Calculated properties

the gas-phase dissociative ionization e⁻ + MoCl4(NEt2) → MoCl4⁺ + NEt2 + 2 e⁻ was studied in PBE0-D3(BJ)//ωB97X-D3(BJ) (remark: not checked against measurements), where its thermochemical threshold Eth(0 K) equals 10.60 eV.
Within CCSD(T)//ωB97X-D3(BJ), dissociative electron attachment to gas-phase WO₂S yielding S⁻ and WO₂ (remark: not checked against measurements) is found to have a thermochemical threshold Eth(0 K) of 2.37 eV.
the gas-phase ion-pair formation e⁻ + GeMe2I → GeMeI⁺ + CH3⁻ + e⁻ was studied in PBE0-D3(BJ)//ωB97X-D3(BJ) (remark: not checked against measurements), where its thermochemical threshold Eth(0 K) equals 10.20 eV.
Within B2GP-PLYP-D3(BJ)//ωB97X-D3(BJ), the gas-phase dissociative ionization e⁻ + CF3CHFCHF2 → CF3CHF⁺ + CHF2 + 2 e⁻ (parent molecule: 1,1,1,2,3,3-hexafluoropropane) (remark: this method's mean absolute error is over its lab check's limit) is found to have a thermochemical threshold Eth(0 K) of 13.43 eV.
Within ωB97M-V//ωB97X-D3(BJ), the gas-phase dissociative electron attachment e⁻ + V(NMe2)2 → V(NMe2) + NMe2⁻ (remark: not checked against measurements) is found to have a thermochemical threshold Eth(0 K) of 2.70 eV.
the gas-phase dissociative electron attachment e⁻ + AlMe(NCO) → Al(NCO) + CH3⁻ was studied in PBE0-D3(BJ)//ωB97X-D3(BJ) (remark: not checked against measurements), where its thermochemical threshold Eth(0 K) equals 1.70 eV.
the gas-phase dissociative electron attachment e⁻ + IrOF → IrF⁻ + O was studied in CCSD(T)//ωB97X-D3(BJ) (remark: not checked against measurements; some of this molecule's thresholds have a large triples correction), where its thermochemical threshold Eth(0 K) equals 4.22 eV.
the gas-phase ion-pair formation e⁻ + NiPr → (CH3)2CN⁺ (rearranged) + H⁻ + e⁻ (parent molecule: isopropylnitrene) was studied in CCSD(T)//ωB97X-D3(BJ) (remark: not checked against measurements), where its thermochemical threshold Eth(0 K) equals 6.67 eV.